Calculated properties

Task: estimate the HSE06+D3(BJ) result for an O vacancy near the interface of amorphous HfO$_2$ on one-layer WS$_2$ (site in the amorphous HfO$_2$ film, 6.1 Å off interface 1, CN = 3 (Hf)) (remark: one site in one model; shallow levels aren't counted; includes a wider rearrangement of the stack; a lower structure may be missing).
Answer: stable charge state q for all Fermi levels in the gap of the WS$_2$ monolayer 2 e